{"compound": "Li3Fr2I2Br3", "space_group": "C2/m", "method": "SOGGA", "me* [m₀]": 0.30}